Computed values

When MgPd2Au (C2/m) is calculated with r²SCAN, the DOS within ~0.4 eV of E_F is 0.473 states/eV per atom and the maximum zone-centre vibrational frequency of the computational cell is 240.1 cm^-1.
When YTaAs (I4/mmm) is calculated with HSE12 (remark: doubtful), the DOS within ~0.4 eV of E_F is 0.405 states/eV per atom.
We ran AM05 on MoPt3 (P63/mmc) and found that its DOS within ~0.4 eV of E_F is 0.825 states/eV per atom.
We ran MS-PBEl on vanadium (V) (Im-3m) and found that its DOS within ~0.4 eV of E_F is 1.675 states/eV per atom.
We ran GGA-PBEsol on FePb2 (Fmmm) and found that its DOS within ~0.4 eV of E_F is 0.790 states/eV per atom, its G_Hill is 39.42 GPa, its modulus of elasticity (Hill average) is 99.22 GPa, its maximum zone-centre vibrational frequency of the computational cell is 171.9 cm^-1, its highest spin moment of any atom is 2.367 μB and its Poisson's ratio (Hill) is 0.258.
Measurements on Fe0.5Ni0.5 (alloy, Fm-3m) find an ordered moment of 2.54 μB (single crystal, for Fe, 300 K, disordered, neutron scattering). When NiFe (C2/m) is calculated with LDA, the DOS within ~0.4 eV of E_F is 1.016 states/eV per atom, the spin polarization near the Fermi level is -10.04 % and the highest spin moment of any atom is 2.385 μB.
When Nb3WAl2 (P4/mmm) is calculated with r²SCAN, the DOS within ~0.4 eV of E_F is 0.697 states/eV per atom and the maximum zone-centre vibrational frequency of the computational cell is 328.8 cm^-1.
We ran GGA-PBEsol on SrZn2AlGe (Fmm2) (remark: doubtful: it relaxed to a cell whose proportions differ from the given one's by over 8%) and found that its DOS within ~0.4 eV of E_F is 0.237 states/eV per atom and its maximum zone-centre vibrational frequency of the computational cell is 326.3 cm^-1.
We ran HSEsol on Mg6La4CdAg (Fmm2) and found that its DOS within ~0.4 eV of E_F is 0.656 states/eV per atom.
We ran HSE on TaTiNb4Si4 (P4/m) and found that its DOS within ~0.4 eV of E_F is 0.383 states/eV per atom, its G_Hill is 135.3 GPa, its modulus of elasticity (Hill average) is 333.7 GPa, its maximum zone-centre vibrational frequency of the computational cell is 492.3 cm^-1, its E_mix (ref. TiNb2Si2 and TaNb2Si2, both P4/mbm) is -2.201 meV per atom and its Poisson's ratio (Hill) is 0.233.
When Ce3GaN (Pm-3m) is calculated with r²SCAN, the DOS within ~0.4 eV of E_F is 1.539 states/eV per atom, the spin polarization near the Fermi level is 56.87 % and the highest spin moment of any atom is 0.772 μB.
When WAlSe4 (Cmmm) is calculated with SOGGA, the DOS within ~0.4 eV of E_F is 0.606 states/eV per atom and the maximum zone-centre vibrational frequency of the computational cell is 357.9 cm^-1.
We ran GGA-PBEsol on Ba3Pd3Zn3AlSi2 (Cm) and found that its DOS within ~0.4 eV of E_F is 0.575 states/eV per atom.
When ZrSn3S6Te2 (P3m1) is calculated with HSE06+D3(BJ), the DOS within ~0.4 eV of E_F is 0.134 states/eV per atom.
When ordered LuTa0.5Nb0.5Se4 (C2) is calculated with BEEF-vdW, the DOS within ~0.4 eV of E_F is 0.108 states/eV per atom.
We ran r²SCAN on Y2CoNiIn4 (Amm2) and found that its DOS within ~0.4 eV of E_F is 0.636 states/eV per atom, its maximum zone-centre vibrational frequency of the computational cell is 203.6 cm^-1 and its E_mix (ref. YNiIn2 and YCoIn2, both Cmcm) is -1.273 meV per atom.